First-principles data

According to r²SCAN, hexagonal Al2Ti6Ge (P-62m, #189) has a normalized volume derivative of the magnetic moment, (V/M)(dM/dV) of 4.46 and a modulus of hydrostatic compression of 119 GPa.